Formula & Symmetry & System & Method & Remark & Result \\
\hline
FrCsAgGaCl6 & F-43m & - & PET-MAD-S 1.6 (machine-learned potential) & - & atomic volume 27.3 A^3/atom \\
Hf$_3$TaC$_4$ & Pmmm, orthorhombic & - & LDA & - & DOS within ~0.2 eV of E$_F$ 0.201 states/eV per atom \\
MgZnIn$_4$O$_8$ & F-43m, cubic & uniaxial ε_[111] = -2.25%, ε$_⊥$ = 0 & r2SCAN & - & average nearest-neighbor distance ⟨d$_{NN}$⟩ 2.050 Å; shortest center-to-vertex distance in the O coordination polyhedron 1.993 Å; distance from O to its farthest first-shell neighbor 2.173 Å \\
Y$_4$ZnGa$_3$ & P4/mmm, tetragonal & - & PET-OMat-S (machine-learned potential) & - & lowest optical phonon frequency at Γ (imaginary shown as negative) 62.98 1/cm \\
ordered GaAs$_{0.5}$Sb$_{0.5}$ & P-4m2, tetragonal & biaxially strained by +0.75% in the (001) plane & r2SCAN & - & lowest optical phonon frequency at Γ (imaginary shown as negative) 53.66 1/cm; κ$_l$,avg (300 K) 20.71 W m-1 K-1; 300 K lattice thermal conductivity (LTC) transverse to the c axis 21.92 W m-1 K-1; lattice thermal conductivity κ$_L$ along c at 300 K 18.29 W m-1 K-1; isotopically pure lattice thermal conductivity κ$_{pure}$ at 300 K, averaged over x, y and z 21.13 W m-1 K-1 \\
L21 Co$_2$MnGa & - & +3% axial strain in the [111] direction & HSE06 & doubtful & atomic volume 13.8 A^3/atom \\
BaBiO$_2$I & I4mm, tetragonal & - & r2SCAN-L & - & computed band gap E$_g$ 2.12 eV \\
KZn2BO3Cl2 & R32 & +1.5% biaxial strain in the (0001) plane & HSE06 & - & computed lowest direct bandgap 5.861 eV; strain energy 3.257 meV/atom; average in-plane stress (σ$_{xx}$ + σ$_{yy}$)/2 (tensile > 0) 1.647 GPa \\